Calculations on MnThSe3 (Cmcm) (300 K) with DFT (r2SCAN) yield a lattice thermal conductivity within one 100 nm grain (a) of 0.91 W/(m K), a lattice thermal conductivity within one 100 nm grain (b) of 0.62 W/(m K) and a lattice thermal conductivity within one 100 nm grain (c) of 1.3 W/(m K). Calculations on CrVS3 (P2_1/m) (600 K) with DFT (r2SCAN) yield a lattice thermal conductivity within one 100 nm grain (a) of 2.6 W/(m K), a lattice thermal conductivity within one 100 nm grain (b) of 6.2 W/(m K) and a lattice thermal conductivity within one 100 nm grain (c) of 2.4 W/(m K).